Computed values

YPt<sub>2</sub>ZnAl intermetallic (I-4m2, #119) was studied in r2SCAN, where its average Bader volume per Y atom equals 15.0 Å³, its average Bader volume per Pt atom equals 28.0 Å³, its average Bader volume per Zn atom equals 13.3 Å³ and its average Bader volume per Al atom equals 6.8 Å³.